Simulation summary

compound  symmetry  case  method  remark  result
Nb2RhCo  P4/mmm  -  r²SCAN  doubtful  mean Fermi velocity 4.038 10⁵ m/s
Ra₂AsI  R3̄m  -  r2SCAN+D3(BJ)-ATM  -  energy of formation -1.73 eV per atom
Ta3Sn  Pm-3n  Ca substituting for Sn, 1 in 8  GGA-PBEsol  -  substitution energy 3.59 eV
NiAgAl₃  P3m1  neutral vacancy on the Ag sublattice, calculated in a cell of 45 atoms  r²SCAN  -  mean outward shift of the defect site's first shell of neighbours -0.110 Å; largest shift of a host atom 0.186 Å
Cu3VS3Te  R3m  As substituting for Te, 1 in 4  LDA  -  calculated widest gap near the Fermi level 0.626 eV; calculated gap between filled and empty levels 0.000 eV
Cs₂ThH₂S₄  P1̄  -  HSE12s  -  calculated smallest direct gap 3.644 eV
Y₆GaAs₂  -  (10-10) film, ≈14-Å-thick layer with the outermost Y substituted by Lu, indices in the ordered crystal's lattice basis  r²SCAN  -  calculated band gap 0.00 eV
InAlPSb  P3m1  Bi substituting for Sb (next to 1 Al and 3 In), 1 in 18  GGA-PBEsol  -  calculated gap between filled and empty levels 0.000 eV
Na2PbMnBr6  R3  neutral Br vacancy (site 2 of 2), 30-atom cell  GGA-PBEsol  -  net spin moment of the cell 14 μB; largest spin moment on one atom 4.442 μB
Cd₄Zn₄S₅Te₃  P3m1  neutral vacancy on the Zn sublattice (next to 3 S and 1 Te), calculated in a cell of 48 atoms  r²SCAN  -  mean outward shift of the defect site's first shell of neighbours 0.157 Å; largest shift of a host atom 0.311 Å
ScZrIrAg  F4̄3m  neutral Ag-on-Zr antisite defect, calculated in a cell of 32 atoms  r²SCAN  -  density of states within about 0.4 eV of the Fermi level 0.644 states/eV per atom
In6TeO12  R-3  S substituting for O (2-fold site), 8.33% S  r²SCAN  -  median energy of the optical transitions 7.983 eV